{"compound": "NbWMo2B4", "space_group": "No. 38", "method": "r2SCAN meta-GGA", "EFG Vzz (Mo) [×10²¹ V/m²]": 2.08, "electric field gradient asymmetry η at the molybdenum nucleus": 0.61, "absolute value of the nuclear quadrupole coupling constant of molybdenum [MHz]": 1.11, "highest nuclear quadrupole resonance frequency of molybdenum [MHz]": 0.312}
{"compound": "Pd3Bi2As", "space_group": "Cmc21", "method": "r2SCAN meta-GGA", "average Bader charge of Pd [e]": -0.28, "average Bader charge of Bi [e]": 0.43, "average Bader charge of As [e]": -0.02}